Compound & System & Functional & Remark & E$_{B}$(Zn 2p) − ⟨E$_{B}$(Zn 2p, defect-free film)⟩ [eV] \\
\hline
amorphous InGaZnO4 (cooled at 270 K/ps) & Zn atom (with a share of the trapped electrons; neighbours O at 1.93, 2.02 and 2.24 Å; nearest metal Zn at 2.42 Å; 3.48 Å from the defect) at interstitial H (charge -1; as a hydroxyl; nearest metals In at 2.7 Å, In at 2.8 Å, Ga at 3.2 Å, In at 3.5 Å and Zn at 3.5 Å) & LAK ΔSCF on r2SCAN geometries & not checked against measurements; a learned potential made the glass; it may ionize in a larger cell; metals trap two of the electrons, and in HSE06 such forms are almost never as stable as charge +1; without the cell's charged background, about 0.2 eV higher per unit of positive charge & -0.28 \\